Relaxed structures from a DFT study of interstitial O near the interface of orthorhombic Hf0.5Zr0.5O2(100) on amorphous SiO2

They can include metastable forms and reference structures, such as a clean host or a free molecule. Learned potentials proposed many of the starting structures, and made any amorphous part.

A periodic cell (Hf25O175Si37Zr25), relaxed in r2SCAN:
262
Lattice="11.3069 0 0 0.0483 11.343 0 0 0 25.8547" pbc="T T T"
O 9.679 7.998 0
O 11.182 10.276 0.03
O 6.725 1.074 0.148
O 2.865 6.013 0.166
O 4.933 7.657 0.226
O 7.255 8.843 0.248
O 9.302 1.889 0.28
O 0.333 6.784 0.314
O 4.872 4.125 0.391
O 2.441 10.927 0.369
Zr 2.416 1.848 0.948
Zr 9.106 4.127 0.94
Hf 1.084 4.977 0.939
Hf 3.55 9.308 1.06
Zr 11.291 8.612 1.186
Hf 5.906 2.786 1.348
Zr 4.639 5.845 1.295
Zr 6.83 10.701 1.264
Hf 10.461 0.616 1.431
Hf 8.226 7.407 1.396
O 8.795 10.743 1.731
O 4.249 1.601 1.767
O 10.911 3.692 1.818
O 6.591 6.205 1.85
O 1.857 8.452 1.879
O 7.683 3.329 2.418
O 2.023 3.422 2.433
O 5.317 10.091 2.395
O 0.936 1.096 2.451
O 8.893 5.618 2.58
O 9.91 7.933 2.556
O 6.484 1.028 2.731
O 3.204 5.596 2.667
O 4.157 7.924 2.656
O 11.034 10.242 2.685
O 0.698 6.131 2.932
O 5.283 4.04 2.994
O 7.483 8.682 2.961
O 3.01 10.73 3.019
O 9.783 1.628 3.099
Zr 4.598 0.521 3.614
Zr 0.26 2.862 3.612
Zr 7.059 5.127 3.647
Zr 2.418 7.338 3.623
Zr 9.269 9.702 3.722
Hf 7.946 1.825 4.009
Hf 3.422 4.091 4.018
Hf 10.306 6.311 4.015
Hf 5.648 8.598 3.955
Hf 1.258 10.89 3.978
O 3.49 2.001 4.444
O 10.33 4.248 4.508
O 5.821 6.54 4.466
O 1.24 8.803 4.499
O 8.092 11.111 4.517
O 0.504 1.291 5.018
O 7.29 3.566 5.048
O 5.064 10.345 5.021
O 2.751 5.828 5.132
O 9.569 8.101 5.057
O 1.675 3.57 5.234
O 8.472 5.837 5.225
O 6.171 1.305 5.312
O 3.941 8.095 5.26
O 10.714 10.39 5.278
O 9.166 2.03 5.747
O 4.679 4.269 5.71
O 0.185 6.532 5.719
O 6.962 8.816 5.669
O 2.478 11.095 5.708
Zr 2.299 1.815 6.287
Zr 9.116 4.094 6.299
Zr 4.578 6.364 6.289
Zr 0.071 8.64 6.283
Zr 6.85 10.895 6.276
Hf 10.366 0.646 6.605
Hf 5.847 2.895 6.637
Hf 8.123 7.435 6.602
Hf 3.648 9.692 6.609
Hf 1.371 5.151 6.67
O 6.435 6.234 7.117
O 1.926 8.579 7.134
O 4.13 1.756 7.177
O 10.956 3.996 7.168
O 8.674 10.862 7.175
O 0.819 1.145 7.58
O 9.89 7.97 7.649
O 7.617 3.439 7.697
O 3.157 5.669 7.708
O 5.399 10.244 7.654
O 6.511 1.161 7.93
O 8.781 5.699 7.867
O 4.277 7.99 7.859
O 11.024 10.24 7.85
O 1.999 3.413 7.956
O 0.758 6.291 8.349
O 7.516 8.586 8.321
O 9.768 1.788 8.402
O 5.257 3.95 8.427
O 3.061 10.839 8.374
Zr 6.95 5.226 8.937
Zr 2.509 7.453 8.894
Zr 9.21 9.773 8.908
Zr 4.737 0.661 8.96
Zr 0.184 2.922 8.973
Hf 10.214 6.456 9.203
Hf 1.218 10.851 9.152
Hf 7.894 1.919 9.255
Hf 5.699 8.722 9.283
Hf 3.441 4.062 9.367
O 5.705 6.625 9.682
O 1.196 8.79 9.652
O 10.343 4.428 9.848
O 8.218 11.286 9.948
O 3.563 2.001 10.005
O 0.742 1.262 10.069
O 2.748 5.849 10.274
O 9.613 8.201 10.254
O 5.143 10.483 10.258
O 7.409 3.666 10.414
O 8.407 6.013 10.441
O 10.706 10.456 10.424
O 3.894 8.23 10.543
O 6.193 1.482 10.597
O 1.636 3.582 10.654
O 9.471 2.17 10.824
O 6.993 8.946 10.926
O 4.73 4.335 11.048
O 0.028 6.591 11.031
O 2.245 10.839 11.139
Zr 2.206 1.57 11.524
Zr 4.479 6.441 11.462
Zr 0.169 8.696 11.463
Zr 9.07 4.328 11.556
Zr 6.735 10.97 11.651
Hf 9.988 0.344 11.866
Hf 1.26 5.305 11.866
Hf 8.247 7.619 11.86
Hf 5.946 3.06 12.126
O 8.827 2.212 12.171
O 6.401 6.449 12.187
O 1.855 8.237 12.304
Hf 3.366 9.546 12.341
O 10.909 4.021 12.515
O 0.302 1.488 12.622
O 8.464 10.836 12.582
O 3.048 5.818 12.857
O 9.936 8.189 12.906
O 3.493 0.941 12.972
O 8.789 5.854 13.036
O 11.039 10.334 13.048
O 6.125 1.26 13.127
O 5.202 10.384 13.108
O 4.613 7.807 13.189
O 1.912 3.275 13.285
O 7.337 3.942 13.305
Si 0.296 2.883 13.419
O 7.308 8.364 13.541
O 4.531 3.378 13.562
Si 6.109 7.333 13.589
Si 4.832 0.504 13.791
O 0.836 5.863 13.801
Si 10.372 9.242 14.076
Si 7.78 5.251 14.195
O 2.709 9.864 14.206
Si 2.318 6.121 14.349
Si 3.178 3.493 14.395
O 6.482 6.154 14.674
O 11.05 2.685 14.876
O 0.335 8.669 14.874
O 2.927 4.873 15.191
O 2.586 7.435 15.229
Si 1.906 8.913 15.219
O 9.235 9.587 15.17
O 4.803 0.677 15.417
O 2.877 2.332 15.489
O 8.662 5.031 15.529
O 0.385 0.279 15.981
Si 11.083 1.755 16.198
Si 4.125 1.824 16.378
O 5.069 3.154 16.549
O 9.547 7.357 16.512
O 9.528 1.557 16.593
Si 9.239 8.946 16.674
O 1.816 9.543 16.73
Si 9.417 5.769 16.767
O 10.806 4.984 17.052
Si 0.579 10.494 17.165
O 0.564 2.616 17.317
O 7.514 3.063 17.32
O 10.479 9.692 17.427
O 7.81 9.155 17.46
Si 6.058 3.574 17.761
O 3.7 1.382 17.885
Si 8.709 2.143 17.854
Si 11.092 3.787 18.124
O 6.121 5.149 18.166
O 8.665 5.558 18.167
O 0.886 11.339 18.515
O 8.08 0.907 18.668
O 9.748 3.059 18.709
Si 7.089 8.91 18.922
Si 7.352 5.801 19.039
O 5.585 2.735 19.059
O 5.472 9.055 19.193
O 0.666 4.314 19.343
O 7.323 7.375 19.32
Si 4.273 1.838 19.353
O 1.267 6.893 19.686
O 7.797 9.949 19.941
Si 8.45 0.057 19.987
Si 0.323 10.95 19.981
O 0.559 9.372 20.077
O 10.075 11.247 20.098
O 4.729 0.526 20.152
O 3.305 2.655 20.385
Si 1.158 5.427 20.372
O 3.086 8.712 20.404
O 7.48 5.055 20.459
Si 1.549 8.226 20.57
Si 4.691 8.78 20.612
O 2.629 5.094 20.918
O 0.997 0.442 21.14
O 5.08 4.369 21.198
O 7.981 0.903 21.255
Si 3.571 3.905 21.423
O 5.196 7.427 21.352
Si 4.693 0.148 21.732
Si 6.576 4.61 21.718
O 0.18 5.515 21.665
O 5.056 9.918 21.711
O 1.079 7.932 22.097
O 7.197 3.246 22.294
O 3.266 0.421 22.376
Si 7.238 1.65 22.441
Si 1.695 0.657 22.564
O 5.757 1.025 22.574
Si 0.452 6.616 22.831
O 6.488 5.758 22.86
Si 5.459 7.013 22.9
O 3.381 3.671 23.022
O 1.396 2.139 23.146
O 4.077 6.679 23.654
O 10.397 6.78 23.678
O 6.167 8.215 23.748
O 1.226 10.924 23.671
O 8.107 1.386 23.786
O 1.607 6.199 23.866
Si 2.509 2.856 24.126
Si 2.816 6.947 24.668
O 3.308 1.737 24.959
O 2.646 8.478 25.16
Si 5.872 8.681 25.25
Si 7.927 1.907 25.28
Si 10.184 6.452 25.267
Si 1.134 11.107 25.258
O 1.869 3.592 25.478
O 10.679 4.802 25.513
O 7.434 3.412 25.628
O 5.201 10.109 25.623
O 0.587 1.233 25.777
O 8.635 5.908 25.812

A periodic cell (Hf25O175Si37Zr25), relaxed in r2SCAN:
262
Lattice="11.3069 0 0 0.0483 11.343 0 0 0 25.8547" pbc="T T T"
O 11.183 10.283 0.021
O 6.733 1.075 0.155
O 2.865 6.014 0.163
O 4.932 7.665 0.223
O 7.258 8.845 0.248
O 9.309 1.891 0.282
O 0.336 6.782 0.303
O 4.877 4.121 0.398
O 2.443 10.929 0.358
Zr 2.426 1.853 0.941
Zr 9.114 4.126 0.943
Hf 1.086 4.977 0.936
Hf 3.552 9.316 1.061
Zr 11.302 8.614 1.169
Zr 4.648 5.85 1.284
Zr 6.843 10.701 1.266
Hf 10.472 0.621 1.431
Hf 5.916 2.786 1.357
Hf 8.234 7.408 1.392
O 8.807 10.743 1.727
O 4.261 1.597 1.759
O 10.919 3.688 1.817
O 6.596 6.209 1.852
O 1.863 8.449 1.877
O 0.951 1.1 2.445
O 7.699 3.328 2.429
O 2.039 3.428 2.426
O 5.333 10.089 2.397
O 9.925 7.934 2.543
O 8.898 5.621 2.578
O 6.492 1.032 2.741
O 3.231 5.599 2.669
O 4.165 7.931 2.658
O 11.052 10.243 2.675
O 0.713 6.125 2.921
O 5.305 4.033 3.003
O 7.497 8.681 2.962
O 3.025 10.729 2.996
O 9.796 1.623 3.106
Zr 4.608 0.515 3.606
Zr 0.276 2.867 3.612
Zr 2.433 7.335 3.618
Zr 7.071 5.127 3.652
Zr 9.285 9.703 3.714
Hf 7.96 1.829 4.021
Hf 3.446 4.097 4.02
Hf 10.316 6.313 4.003
Hf 5.66 8.596 3.955
Hf 1.274 10.896 3.967
O 3.514 2.005 4.434
O 10.334 4.251 4.498
O 5.836 6.538 4.468
O 1.268 8.809 4.494
O 8.11 11.114 4.512
O 0.53 1.29 5.008
O 9.586 8.104 5.048
O 5.091 10.352 5.017
O 7.313 3.579 5.075
O 2.768 5.828 5.131
O 1.692 3.573 5.215
O 8.489 5.849 5.232
O 6.203 1.319 5.338
O 3.964 8.094 5.265
O 10.739 10.384 5.259
O 4.7 4.259 5.721
O 0.203 6.533 5.692
O 6.97 8.819 5.671
O 2.522 11.106 5.684
O 9.176 2.032 5.761
Zr 2.355 1.821 6.261
Zr 9.13 4.107 6.302
Zr 4.597 6.357 6.296
Zr 0.109 8.639 6.266
Zr 6.865 10.91 6.281
Hf 10.373 0.631 6.584
Hf 8.129 7.456 6.596
Hf 3.688 9.705 6.608
Hf 5.894 2.905 6.683
Hf 1.378 5.151 6.662
O 10.967 3.937 7.133
O 6.467 6.23 7.117
O 1.96 8.631 7.129
O 8.691 10.818 7.136
O 4.181 1.749 7.18
O 0.851 1.14 7.549
O 9.888 8.037 7.634
O 3.152 5.684 7.693
O 5.437 10.256 7.662
O 7.677 3.458 7.762
O 11.063 10.24 7.819
O 2.047 3.402 7.905
O 8.842 5.733 7.899
O 4.31 7.992 7.861
O 6.582 1.188 8
O 0.755 6.413 8.261
O 7.528 8.586 8.346
O 9.773 1.604 8.44
O 5.273 3.98 8.432
O 3.098 10.839 8.365
Zr 0.236 2.776 8.873
Zr 6.995 5.239 8.943
Zr 2.519 7.466 8.872
Zr 9.238 9.825 8.885
Zr 4.786 0.659 8.972
Hf 1.259 10.812 9.134
Hf 10.233 6.632 9.182
Hf 5.719 8.712 9.305
Hf 7.949 1.961 9.405
Hf 3.437 4.037 9.363
O 10.969 4.707 9.707
O 5.745 6.619 9.704
O 1.193 8.79 9.654
O 3.572 1.965 9.997
O 9.978 3.677 9.973
O 8.262 11.29 10.018
O 0.748 1.212 10.06
O 2.707 5.834 10.224
O 9.552 8.269 10.271
O 5.15 10.467 10.274
O 10.723 10.465 10.379
O 7.228 3.754 10.485
O 8.573 5.931 10.488
O 3.881 8.209 10.538
O 6.162 1.466 10.623
O 1.704 3.505 10.676
O 0.052 6.723 11.017
O 6.972 8.927 10.991
O 4.638 4.317 11.065
O 2.253 10.816 11.135
O 8.881 2.127 11.405
Zr 2.196 1.559 11.525
Zr 4.437 6.419 11.452
Zr 0.173 8.765 11.493
Hf 9.893 0.384 11.738
Zr 8.88 4.252 11.73
Zr 6.717 10.96 11.702
Hf 1.17 5.285 11.765
Hf 8.243 7.585 11.882
Hf 5.856 3.039 12.109
O 6.377 6.38 12.184
O 1.846 8.294 12.346
Hf 3.372 9.551 12.35
O 0.223 1.497 12.534
O 10.823 4.003 12.485
O 8.433 10.923 12.642
O 2.953 5.817 12.788
O 9.9 8.213 12.907
O 3.488 0.936 12.978
O 10.959 10.383 13.012
O 6.094 1.27 13.15
O 8.726 5.842 13.137
O 4.592 7.764 13.178
O 5.203 10.377 13.158
O 1.857 3.228 13.288
O 7.367 3.852 13.318
Si 0.242 2.864 13.374
O 4.483 3.401 13.576
Si 6.077 7.265 13.585
O 7.284 8.287 13.574
O 0.745 5.857 13.707
Si 4.813 0.503 13.822
Si 10.312 9.304 14.058
O 2.718 9.887 14.223
Si 7.717 5.201 14.261
Si 2.217 6.128 14.273
Si 3.114 3.5 14.391
O 6.386 6.067 14.676
O 10.97 2.645 14.82
O 0.289 8.744 14.849
O 2.823 4.893 15.142
O 2.491 7.433 15.166
Si 1.867 8.934 15.194
O 9.178 9.604 15.17
O 4.781 0.7 15.442
O 2.853 2.355 15.509
O 8.577 4.992 15.603
O 0.343 0.267 15.961
Si 11.038 1.743 16.163
Si 4.104 1.853 16.396
O 9.496 7.349 16.489
O 9.489 1.549 16.582
O 5.049 3.182 16.572
Si 9.201 8.942 16.664
O 1.781 9.537 16.721
Si 9.385 5.768 16.79
O 10.784 4.988 17.035
Si 0.541 10.487 17.151
O 0.534 2.621 17.259
O 7.494 3.056 17.341
O 10.446 9.678 17.418
O 7.782 9.146 17.469
Si 6.047 3.585 17.784
O 3.683 1.402 17.901
Si 8.695 2.135 17.857
Si 11.082 3.783 18.096
O 6.131 5.158 18.19
O 8.682 5.571 18.217
O 0.788 0.005 18.495
O 8.082 0.896 18.675
O 9.746 3.05 18.695
Si 7.072 8.908 18.935
O 5.573 2.745 19.081
Si 7.356 5.805 19.075
O 5.455 9.043 19.196
O 0.666 4.302 19.313
Si 4.264 1.843 19.368
O 7.32 7.379 19.353
O 1.237 6.883 19.669
Si 8.44 0.052 20
O 7.771 9.953 19.954
Si 0.311 10.948 19.972
O 0.567 9.373 20.05
O 10.061 11.223 20.129
O 4.728 0.527 20.159
O 3.297 2.654 20.404
Si 1.145 5.415 20.352
O 3.076 8.677 20.401
O 7.48 5.052 20.49
Si 1.532 8.213 20.554
Si 4.676 8.764 20.614
O 2.621 5.098 20.896
O 1 0.441 21.122
O 5.069 4.385 21.207
O 7.973 0.916 21.256
Si 3.56 3.916 21.424
O 5.198 7.419 21.356
Si 4.685 0.139 21.736
Si 6.562 4.609 21.74
O 0.177 5.494 21.655
O 5.028 9.906 21.712
O 1.048 7.923 22.078
O 7.164 3.239 22.319
O 3.26 0.428 22.375
Si 7.228 1.642 22.453
Si 1.687 0.661 22.552
O 5.757 0.995 22.589
Si 0.442 6.602 22.818
O 6.479 5.756 22.883
Si 5.455 7.016 22.908
O 3.364 3.691 23.023
O 1.389 2.143 23.135
O 4.071 6.689 23.657
O 10.388 6.761 23.668
O 6.167 8.221 23.748
O 1.217 10.93 23.661
O 8.108 1.383 23.792
O 1.603 6.205 23.855
Si 2.5 2.859 24.119
Si 2.806 6.951 24.667
O 3.305 1.741 24.946
O 2.636 8.481 25.162
Si 5.874 8.688 25.25
Si 1.135 11.113 25.249
Si 7.933 1.907 25.285
Si 10.184 6.448 25.261
O 1.867 3.594 25.473
O 10.68 4.799 25.513
O 7.439 3.411 25.636
O 5.205 10.116 25.625
O 0.592 1.239 25.773
O 8.637 5.905 25.813
O 9.682 7.997 25.843

A periodic cell (Hf25O175Si37Zr25, charge -1, net moment 1 μB), relaxed in r2SCAN:
262
Lattice="11.3069 0 0 0.0483 11.343 0 0 0 25.8547" pbc="T T T"
O 9.677 7.993 0.013
O 11.181 10.268 0.037
O 6.725 1.059 0.144
O 2.867 6.005 0.179
O 4.931 7.646 0.235
O 9.301 1.864 0.255
O 0.331 6.779 0.325
O 7.252 8.837 0.253
O 4.881 4.121 0.388
O 2.44 10.921 0.376
Zr 9.101 4.116 0.94
Zr 2.413 1.843 0.959
Hf 1.082 4.969 0.952
Hf 3.549 9.309 1.087
Zr 11.288 8.607 1.202
Hf 5.905 2.775 1.349
Zr 4.641 5.833 1.31
Zr 6.831 10.694 1.278
Hf 10.456 0.612 1.438
Hf 8.224 7.4 1.409
O 8.794 10.736 1.734
O 4.249 1.593 1.768
O 10.905 3.674 1.811
O 6.592 6.199 1.853
O 1.854 8.443 1.885
O 7.681 3.318 2.413
O 2.019 3.417 2.425
O 5.315 10.081 2.406
O 0.934 1.089 2.455
O 8.891 5.609 2.577
O 9.908 7.925 2.569
O 6.479 1.022 2.736
O 3.2 5.588 2.674
O 4.151 7.918 2.667
O 11.029 10.239 2.692
O 0.693 6.115 2.933
O 5.281 4.035 2.986
O 7.48 8.677 2.964
O 3.007 10.719 3.016
O 9.775 1.619 3.1
Zr 4.596 0.51 3.628
Zr 0.254 2.857 3.621
Zr 2.416 7.331 3.638
Zr 7.058 5.119 3.656
Zr 9.268 9.695 3.741
Hf 7.942 1.814 4.025
Hf 3.423 4.083 4.026
Hf 10.302 6.301 4.026
Hf 5.647 8.59 3.973
Hf 1.254 10.885 3.99
O 3.487 1.992 4.439
O 10.316 4.238 4.501
O 5.813 6.529 4.46
O 1.235 8.797 4.499
O 8.087 11.102 4.521
O 0.499 1.286 5.021
O 5.058 10.338 5.03
O 7.285 3.558 5.051
O 2.748 5.818 5.133
O 9.565 8.096 5.07
O 1.667 3.564 5.212
O 8.466 5.834 5.223
O 6.176 1.294 5.326
O 3.937 8.085 5.267
O 10.715 10.385 5.285
O 4.678 4.255 5.708
O 0.182 6.526 5.715
O 6.959 8.808 5.672
O 2.472 11.084 5.708
O 9.159 2.016 5.756
Zr 2.293 1.813 6.294
Zr 9.1 4.089 6.314
Zr 4.566 6.355 6.301
Zr 0.072 8.638 6.301
Zr 6.846 10.887 6.304
Hf 10.356 0.634 6.63
Hf 8.127 7.434 6.618
Hf 3.637 9.685 6.63
Hf 5.847 2.881 6.663
Hf 1.363 5.138 6.669
O 10.945 3.98 7.148
O 6.427 6.238 7.105
O 1.921 8.552 7.135
O 4.136 1.729 7.166
O 8.677 10.825 7.175
O 0.813 1.144 7.585
O 7.615 3.434 7.711
O 3.143 5.663 7.704
O 9.9 7.957 7.665
O 5.395 10.233 7.657
O 2.005 3.396 7.898
O 8.774 5.699 7.857
O 4.265 7.979 7.867
O 11.039 10.232 7.86
O 6.519 1.16 7.969
O 7.513 8.57 8.331
O 9.745 1.747 8.428
O 5.234 3.956 8.412
O 0.744 6.254 8.351
O 3.049 10.824 8.375
Zr 6.928 5.228 8.928
Zr 2.499 7.43 8.92
Zr 9.235 9.75 8.92
Zr 4.718 0.669 8.983
Zr 0.183 2.893 8.956
Hf 10.218 6.417 9.227
Hf 1.226 10.845 9.215
Hf 7.905 1.923 9.338
Hf 5.688 8.701 9.291
Hf 3.412 4.061 9.361
O 5.671 6.605 9.68
O 1.193 8.759 9.671
O 10.241 4.348 9.809
O 3.527 2.011 9.976
O 8.255 11.277 9.967
O 0.687 1.257 10.084
O 5.132 10.465 10.246
O 2.728 5.835 10.281
O 9.6 8.166 10.263
O 7.305 3.698 10.406
O 8.381 6.01 10.427
O 10.715 10.402 10.421
O 1.548 3.588 10.525
O 6.163 1.461 10.61
O 3.875 8.225 10.56
O 6.961 8.916 10.938
O 9.189 2.191 11.123
O 4.651 4.312 11.066
O 11.319 6.506 11.052
O 2.255 10.859 11.148
Zr 9.002 4.329 11.512
Zr 4.433 6.434 11.483
Zr 0.141 8.649 11.483
Zr 2.157 1.673 11.585
Zr 6.689 10.944 11.659
Hf 9.902 0.349 11.797
Hf 8.226 7.606 11.876
Hf 1.237 5.167 11.952
Hf 5.887 3.054 12.135
O 6.375 6.416 12.18
O 1.828 8.281 12.342
Hf 3.329 9.577 12.355
O 10.823 3.97 12.517
O 8.417 10.785 12.543
O 0.341 1.422 12.567
O 3.535 0.975 12.943
O 2.986 5.883 12.86
O 9.913 8.169 12.929
O 2.098 3.335 13.021
O 8.775 5.847 13.023
O 10.982 10.335 13.028
O 6.152 1.247 13.127
O 5.187 10.38 13.125
O 7.4 3.892 13.21
O 4.607 7.782 13.219
O 9.368 1.958 13.363
Si 10.909 2.604 13.373
O 4.636 3.42 13.646
Si 6.092 7.276 13.598
O 7.291 8.309 13.57
Si 4.844 0.518 13.79
O 0.777 5.859 13.827
Si 10.344 9.262 14.068
Si 7.789 5.195 14.162
O 2.703 9.877 14.242
Si 3.15 3.496 14.274
Si 2.26 6.116 14.366
O 6.478 6.067 14.655
O 0.047 2.707 14.891
O 0.307 8.711 14.89
O 2.895 4.85 15.145
Si 1.883 8.919 15.234
O 9.205 9.591 15.171
O 2.534 7.429 15.252
O 4.81 0.697 15.415
O 2.877 2.342 15.406
O 8.68 4.982 15.498
O 0.402 0.275 16.02
Si 11.194 1.79 16.202
Si 4.102 1.866 16.331
O 9.602 1.677 16.522
O 9.534 7.337 16.483
O 5.067 3.172 16.552
Si 9.418 5.746 16.736
Si 9.225 8.927 16.657
O 1.793 9.521 16.764
O 10.81 4.973 17.052
Si 0.557 10.477 17.185
O 7.52 3.048 17.327
O 0.626 2.621 17.378
O 7.793 9.124 17.446
O 10.451 9.676 17.435
O 3.659 1.427 17.845
Si 8.756 2.156 17.808
Si 6.06 3.556 17.762
Si 11.112 3.792 18.136
O 8.655 5.552 18.137
O 6.12 5.129 18.186
O 0.842 11.324 18.541
O 8.184 0.867 18.588
O 9.764 3.063 18.712
Si 7.082 8.899 18.909
Si 7.359 5.793 19.032
O 5.587 2.701 19.054
O 5.466 9.034 19.184
Si 4.242 1.84 19.317
O 7.328 7.368 19.327
O 0.662 4.336 19.364
O 1.283 6.903 19.708
O 7.776 9.964 19.913
Si 8.452 0.062 19.958
Si 0.306 10.941 20.013
O 4.654 0.506 20.111
O 0.55 9.365 20.113
O 10.06 11.219 20.187
O 3.304 2.668 20.374
Si 1.167 5.438 20.392
O 3.088 8.734 20.42
O 7.498 5.058 20.459
Si 1.558 8.233 20.595
Si 4.695 8.787 20.611
O 2.637 5.1 20.939
O 0.997 0.447 21.151
O 7.931 0.955 21.178
O 5.09 4.371 21.194
Si 3.581 3.903 21.424
O 5.187 7.436 21.361
Si 4.675 0.157 21.697
Si 6.585 4.623 21.715
O 0.186 5.525 21.682
O 5.082 9.935 21.692
O 1.1 7.933 22.125
O 7.208 3.268 22.307
O 3.262 0.402 22.382
Si 7.223 1.668 22.409
O 5.731 1.065 22.516
Si 1.694 0.654 22.576
O 6.492 5.772 22.855
Si 0.461 6.619 22.853
Si 5.453 7.019 22.908
O 3.395 3.658 23.022
O 1.403 2.138 23.153
O 4.076 6.671 23.662
O 10.402 6.787 23.691
O 1.221 10.922 23.68
O 8.076 1.366 23.759
O 6.155 8.223 23.756
O 1.611 6.191 23.885
Si 2.52 2.852 24.134
Si 2.82 6.943 24.687
O 3.313 1.731 24.964
O 2.649 8.474 25.169
Si 7.922 1.889 25.262
Si 10.184 6.448 25.28
Si 5.865 8.676 25.265
Si 1.133 11.1 25.27
O 1.874 3.59 25.48
O 10.679 4.799 25.515
O 7.437 3.395 25.615
O 5.194 10.103 25.639
O 0.587 1.228 25.782
O 8.633 5.902 25.814
